Q: What does r2SCAN meta-GGA give for BCl2CsO3Zn2 (R32, No. 155)?
A: The elastic stiffness constant C11 is 90.3 GPa, the elastic stiffness constant C12 is 38.2 GPa, the elastic stiffness constant C13 is 22.6 GPa, the elastic stiffness constant C33 is 32.8 GPa, the elastic stiffness constant C44 is 7.0 GPa and the elastic stiffness constant C14 is 4.2 GPa.

Q: What does r2SCAN meta-GGA give for Au3In2Sn2 (C2/m)?
A: The hyperbolic bandwidth is 0.00 eV and the mean ε2 over 800–2500 nm (interband only, no Drude term) is 50.

Task: estimate the r2SCAN meta-GGA result for Ag2Sr8Zn (C2/m, No. 12).
Answer: mean atomic volume 40.4 Å³/atom

Q: What does r2SCAN+U give for LiO13P3V3 (P2_1/m, No. 11)?
A: The V 3d electron count per atom (filled states) is 3.0, the occupied V 3d band center relative to the valence band maximum is -3.04 eV, the P 3p electron count per atom (filled states) is 1.0, the occupied P 3p band center relative to the valence band maximum is -6.89 eV, the O 2p electron count per atom (filled states) is 5.0 and the occupied O 2p band center relative to the valence band maximum is -4.66 eV.

Q: What does r2SCAN shifted to the HSE06 gap + spin-orbit coupling give for NaBiB2O5 (C2)?
A: The n (E ∥ b, λ = 589 nm) is 1.77, the refractive index (589 nm, 39° from c) is 1.82 and the index of refraction at 589 nm along a principal axis tilted 38° from a is 1.91.

Task: estimate the r2SCAN meta-GGA result for Hf5In2Mo (I4/mmm, No. 139).
Answer: shortest Hf–Hf bond length 2.95 angstrom, shortest Hf–Mo bond length 2.95 angstrom and shortest Hf–In bond length 3.06 angstrom

Task: estimate the r2SCAN+U result for cobalt hydroxyphosphate (Pnnm, No. 58).
Answer: m_e*[001] 8.2 m0

Task: estimate the r2SCAN meta-GGA result for Li2Nd2Si3 (Cmcm, No. 63).
Answer: mean atomic volume 19.9 Å³/atom